Simulation summary

- KAs4O6I (space group P6/mmm, no. 191): GLLB-SC theoretical band-gap energy 4.2 eV